Simulation summary

amorphous Hf72Mg23Al5 oxynitride with 27% N was studied in r2SCAN with HSE06's shift (remark: a learned potential made the glass), where its calculated optical band gap (Tauc) equals 3.81 eV and its n at 633 nm equals 2.196.

amorphous Ge40Ga7Te32.9Se20.1 was studied in r2SCAN+D3 (remark: a learned potential made the glass), where its energy of formation equals -0.0786 eV/atom.

amorphous indium germanium zinc oxide (Ge/(In+Ge+Zn) = 0.3, Zn/(In+Ge+Zn) = 0.27) was studied in r2SCAN+rVV10 (remark: a learned potential made the glass), where its gravimetric density equals 5.891 g/cm^3, its elastic modulus (E) equals 95.0 GPa, its average cation coordination equals 4.98, its bond length (mean) equals 2.022 Å and its formation energy E$_f$ equals -1.73 eV/atom.

Within r2SCAN with HSE06's shift, amorphous indium tin tungsten oxide (Sn/(In+Sn+W) = 0.29, W/(In+Sn+W) = 0.15) (remark: a learned potential made the glass) is found to have a calculated optical band gap (Tauc) of 3.00 eV and a n at 633 nm of 2.058.

amorphous Ge26Si18Se37Te19 was studied in r2SCAN (remark: a learned potential made the glass), where its static dielectric constant equals 13.2.

amorphous niobium titanium tellurium oxide (Nb/(Nb+Ti+Te) = 0.17, Ti/(Nb+Ti+Te) = 0.12) was studied in r2SCAN+rVV10 (remark: a learned potential made the glass), where its gravimetric density equals 5.144 g/cm^3, its elastic modulus (E) equals 52.9 GPa, its average cation coordination equals 4.45, its bond length (mean) equals 1.953 Å and its formation energy E$_f$ equals -1.69 eV/atom.

amorphous Te-Ge-Sb (20 at.% Ge and 12 at.% Sb, balance Te) was studied in r2SCAN+rVV10 (remark: a learned potential made the glass), where its gravimetric density equals 5.603 g/cm^3, its elastic modulus (E) equals 20.6 GPa, its average coordination number Z equals 2.69, its bond length (mean) equals 2.776 Å and its formation energy E$_f$ equals 0.0473 eV/atom.

Within r2SCAN, amorphous In79Mg21 oxide (remark: a learned potential made the glass) is found to have a static dielectric constant of 15.9.

Within r2SCAN+rVV10, amorphous hafnium titanium aluminum oxide (Ti/(Hf+Ti+Al) = 0.19, Al/(Hf+Ti+Al) = 0.18) (remark: a learned potential made the glass) is found to have a gravimetric density of 7.642 g/cm^3, an elastic modulus (E) of 138 GPa, an average cation coordination of 6.01, a bond length (mean) of 2.038 Å and a formation energy E$_f$ of -3.57 eV/atom.

amorphous aluminum indium tin zinc oxide (In/(Al+In+Sn+Zn) = 0.26, Sn/(Al+In+Sn+Zn) = 0.24, Zn/(Al+In+Sn+Zn) = 0.12) was studied in r2SCAN with HSE06's shift (remark: a learned potential made the glass), where its n at 633 nm equals 1.923.

amorphous titanium zinc niobium oxide (Zn/(Ti+Zn+Nb) = 0.31, Nb/(Ti+Zn+Nb) = 0.11) was studied in r2SCAN with HSE06's shift (remark: a learned potential made the glass), where its calculated optical band gap (Tauc) equals 3.99 eV and its n at 633 nm equals 2.315.

Within a learned potential, amorphous silicon tantalum aluminum oxide (Ta/(Si+Ta+Al) = 0.34, Al/(Si+Ta+Al) = 0.05) is found to have a specific mass of 3.823 g/cm^3, an atomic density of 63.34 atoms/nm³ and a mean coordination of the cations of 4.393.

Within r2SCAN, amorphous tantalum silicon aluminum oxide (Si/(Ta+Si+Al) = 0.24, Al/(Ta+Si+Al) = 0.23) (remark: a learned potential made the glass) is found to have a static dielectric constant of 11.2.

Within r2SCAN with HSE06's shift, amorphous IGTO (Sn:In:Ga = 43:33:24) (remark: a learned potential made the glass) is found to have a n at 633 nm of 2.058.

Within r2SCAN, amorphous La64Zr36 oxide (remark: a learned potential made the glass) is found to have a static dielectric constant of 27.0.

Within r2SCAN+rVV10, amorphous tin indium zinc silicon oxide (In/(Sn+In+Zn+Si) = 0.26, Zn/(Sn+In+Zn+Si) = 0.22, Si/(Sn+In+Zn+Si) = 0.14) (remark: a learned potential made the glass) is found to have a gravimetric density of 5.930 g/cm^3, an elastic modulus (E) of 111 GPa, an average cation coordination of 5.25, a bond length (mean) of 2.030 Å and a formation energy E$_f$ of -1.92 eV/atom.